Simulation summary

GGA-PBE predicts that alpha-GeSe in Pnma has a net spin moment of 0.00 μB per atom. r²SCAN+rVV10 gives CsAs4O6Cl in R-3m a net spin moment of 0.00 μB per atom.